First-principles data

According to r²SCAN, MoO in P41, no. 76 has a ΔEf of -1.5 eV per atom. At the r²SCAN level, AuSn5Ge in P3m1, no. 156 shows a ΔEf of 0.0 eV per atom. At the r²SCAN+U level, Co3(AsO4)2 in R-3m, no. 166 shows a ΔEf of -1.4 eV per atom. In experiments on Co3(AsO4)2 (phase not stated), the formation enthalpy is -1864.3 kJ/mol (298.15 K). At the r²SCAN level, InAl(BO3)2 in C2, no. 5 shows a ΔEf of -2.6 eV per atom. At the r²SCAN+rVV10 level, Ni2GaSiS4 in I-4 shows a ΔEf of -0.5 eV per atom. According to r²SCAN, Ti2TaMn3Ge3 in Amm2, no. 38 has a ΔEf of -0.5 eV per atom. According to r²SCAN, CaCu2ZnO4 in P42/mmc, no. 131 has a ΔEf of -1.5 eV per atom. According to r²SCAN, NiTh3SiO5 in P4/nmm, no. 129 has a ΔEf of -3.3 eV per atom. According to r²SCAN, CdTi2S4 in Fd-3m, no. 227 has a ΔEf of -1.3 eV per atom. According to r²SCAN+U, Cu3Ni2Re2O12 in Pn-3, no. 201 has a ΔEf of -1.3 eV per atom. According to r²SCAN, Li5Rh3O8 in R-3m, no. 166 has a ΔEf of -1.6 eV per atom. According to r²SCAN, HfTaMoFe6 in I41md, no. 109 has a ΔEf of -0.1 eV per atom.